compound & symmetry & method & mean energy of a set of vacancies [eV] \\
\hline
intermetallic Zr₃Sn & I4̄, tetragonal & r2SCAN & 2.39 \\
intermetallic MnCoSn₄ & I422, tetragonal & r2SCAN & 0.83 \\